Computed values

| Formula | System | Method | Remark | Binding energy offset of the nickel 2p3/2 photoemission peak from the substrate's own peak [eV] | Initial-state component of the Ni 2p3/2 binding energy shift with respect to the substrate line [eV] | ΔBE_final(Ni 2p3/2) vs. substrate peak [eV] |
|---|---|---|---|---|---|---|
| clean NiSi(010) surface (indexed in Pnma with b as the shortest axis) | surface Ni atom (bonded to 6 Si, and to Ru of the adsorbate; 1.3 Å below the adsorbate-free surface's top heavy atom) beside intact adsorbed RuCp2, surface coverage 0.89 nm⁻² | r2SCAN ΔSCF on r2SCAN+rVV10 geometries | its lab check passed, but had no case like this; the thin slab distorts; the surface is metastable, as it has a lower form; partly dissociated, with a bond stretched by over 18% | -0.36 | -0.26 | -0.10 |